Calculated properties

Task: estimate the r²SCAN result for Sc2Mn3Fe [R-3m] (remark: the magnetic order is undecided).
Answer: net magnetic moment 0.0 μB/atom

Task: estimate the r2SCAN+U, with Eu²⁺ and U = 5 eV result for Eu2OsH6 [P6_3mc].
Answer: position of the lowest empty 4f level by r2SCAN+U 10.2 eV and position of the highest filled 4f level by r2SCAN+U 0.1 eV

Q: What does the learned potential PET-MAD, at its own relaxed structure and not DFT's give for Cs3Pd7P5 [P-6]?
A: The volume, as a learned potential alone relaxes it is 27.77 Å³ per atom, the formation energy, as a learned potential alone relaxes it is -0.500 eV per atom and the energy above rivals, as a learned potential alone relaxes it is 95 meV per atom.

Q: What does HSEsol give for KAgS [Pnma]?
A: The formation energy is -0.8 eV/atom.

Task: estimate the r²SCAN result for Li3Mo2N4 [Pmc2_1].
Answer: formation energy -0.7 eV/atom

Task: estimate the rev-vdW-DF2 result for Ba3PtI4 [P-3m1].
Answer: volume 45 Å³/atom

Task: estimate the the Wannier-Mott model (on r2SCAN's masses and permittivity) result for SrHgO2 [R-3m].
Answer: binding energy of the exciton by the Wannier-Mott model 0.587 eV and radius of the exciton by the Wannier-Mott model 3.5 Å

Q: What does PBE give for GdSF [P4/nmm]?
A: The largest atomic moment is 6.85 μB, the magnetisation is 0.00 T and the lead of parallel spins over the best other order is -1 meV per magnetic atom.

Q: What does r2SCAN+rVV10 give for NdInSb2 [Cmcm]?
A: The energy given off on taking up N2 is 0.90 eV per molecule.

Task: estimate the r²SCAN result for GdAgAu [Imm2].
Answer: formation energy -0.5 eV/atom

Q: What does r²SCAN give for Rb6SrS4 [P6_3mc]?
A: The net magnetic moment is 0.0 μB/atom.

Task: estimate the PBE result for UHfTc2 [Fm-3m].
Answer: largest atomic moment 1.22 μB, magnetisation 0.21 T, size of the spin polarisation at Fermi level 71 % and lead of parallel spins over the best other order 4 meV per magnetic atom

Q: What does PBE give for HfPtSi [Pnma]?
A: The density is 13.66 g/cm³, the energy above competing phases is -114 meV/atom, the cohesive energy is 6.60 eV/atom and the states at Fermi level is 0.08 per eV per atom.

Task: estimate the r²SCAN result for KCrAs2S7 [C2].
Answer: net magnetic moment 0.0 μB/atom

Q: What does PBEsol give for V2P [Pmmn]?
A: The net magnetic moment is 0.0 μB/atom.

Task: estimate the r²SCAN result for Mg2WN3 [C2/c].
Answer: volume 12 Å³/atom